Simulation summary

According to DFT-HSE06, Ga2Al2B2AsP5 (C2) has an energy of mixing from GaAlBP3 and GaAlBAs3 in the Imm2 structure of 11.30 meV/atom.